With r²SCAN, we obtain for an O vacancy near the amorphous SiO₂/β-Ga₂O₃(-201) interface (3.0 Å into the β-Ga2O3 from interface 2, at a site bonded to 4 Ga) (remark: one site in one model; one charge is only metastable; the same calculation in HSE06 missed its lab check) a (0/-1) charge transition level above the VBM of β-Ga₂O₃ of 3.39 eV.
With HISS, we obtain for a near-interface V_O–N defect in the a-Al₂O₃/β-Ga₂O₃(-201) stack (1.1 Å into the β-Ga2O3 from interface 1) (remark: one site in one model; the same calculation in HSE06 missed its lab check) a (+1/0) charge transition level above the VBM of β-Ga₂O₃ of 2.17 eV and a (0/-1) charge transition level above the VBM of β-Ga₂O₃ of 3.73 eV.